## ordered Cd₀.₅Zn₀.₅S (space group P4̄m2), (001)-plane biaxial strain: +1.2%
DFT (PBEsol) results
B0: 68 GPa

## TiN
DFT (r2SCAN) results
remark: without LO-TO splitting
highest-frequency Γ mode without LO–TO splitting: 523 1/cm

## fergusonite NbYO₄
PBE0@PBE results
calculated Eg: 6.28 eV
measured: band gap = 4.1 eV

## inverse perovskite InSc₃N
PET-OMAD-S (machine-learned potential) results
longitudinal wave speed cL in a polycrystal: 6.508 km/s
transverse elastic wave velocity in the polycrystal: 3.980 km/s
Debye characteristic temperature from elastic data: 506.8 K